{"formula": "C4H16Cl4CuN6", "sg": "C2/c", "xc": "r2SCAN+rVV10", "ΔEf [eV/atom]": -0.43}